Computed values

tetragonal FH5Rb2Si (100) surface in I4mm, 8.6 Å thick film
functional: DFT-HSE06
distance between the top and bottom atomic planes of the slab: 7.910 Å
separation of the closest pair of atoms: 1.568 Å

Rb2LiRhH6 in P-3m1, (11-20) surface, 5.9 Å film
functional: DFT-HSE06
distance between the top and bottom atomic planes of the slab: 4.611 Å
separation of the closest pair of atoms: 1.629 Å

orthorhombic BaF4H2O2Te (100) surface in Pmn2_1, 4.1 Å thick film
functional: DFT-HSE06
distance between the top and bottom atomic planes of the slab: 3.579 Å
separation of the closest pair of atoms: 0.962 Å

triclinic CsF7HI (010) surface in P-1, 15.5 Å thick film
functional: DFT-r2SCAN
distance between the top and bottom atomic planes of the slab: 14.66 Å
separation of the closest pair of atoms: 1.003 Å